Calculated properties

At the HSE06 level, Al2 In3 P4 Sb1 (space group R3m) (+3% biaxial strain in the (0001) plane) shows a computed smallest direct gap of 0.307 eV, an energy relative to the unstrained cell of 19.20 meV/atom and a mean in-plane stress, positive in tension of 3.905 GPa.
At the HISS level, Ba3 Ga4 Si4 Sr1 (space group P$\bar{6}$m2) (-2.25% uniaxial strain along [0001], other dimensions held) shows a density of states within about 0.4 eV of the Fermi level of 0.337 states/eV per atom, an energy relative to the unstrained cell of 3.898 meV/atom and a uniaxial stress, positive in tension of -2.118 GPa.
According to HSE06, Ag2 In2 S3 Se1 (space group C2) has a computed smallest direct gap of 1.379 eV.
According to r²SCAN, C1 Cr1 Fe2 Sn1 (space group P4/mmm) (+3% uniaxial strain along [001], other dimensions held) has a computed band gap of 0.00 eV.
At the PBEsol level, As2 P10 Ru3 (space group P1) (remark: doubtful) shows a mean electronic relative permittivity of 18.32 and a long-wavelength refractive index (mean over directions) of 4.280.
At the Stillinger-Weber (force field) level, Zn7Se5Te2 (space group R3m) shows a volume of 24.5 Å³ per atom.
At the HSE06 level, Ge1 O4 Sn1 (space group I4$_{1}$md) shows a computed band gap of 3.06 eV.
At the MACE-MPA-0 (machine-learned potential) level, Sc2 Si3 (space group Imm2) shows a volume of 17.7 Å³ per atom.